Q: What does GW (G0W0@HSE06) give for Zn3S2Se in Cmc21?
A: The calculated min. direct gap is 3.714 eV.

Task: estimate the ωB97X result for Sr6Bi3IBr2 in C2/m.
Answer: calculated min. direct gap 4.782 eV